First-principles data

GaMe3 adsorbed on amorphous SiO2 with 4.1 Si-CH3 per nm² (coverage 0.69 per nm², intact) was studied in rev-vdW-DF2//r2SCAN+rVV10 (remark: not checked against measurements; one small patch, and a learned potential made the glass; at best metastable, as a reacted form is lower in r2SCAN+rVV10), where its energy of adsorption, negative when adsorption is favorable equals -0.51 eV.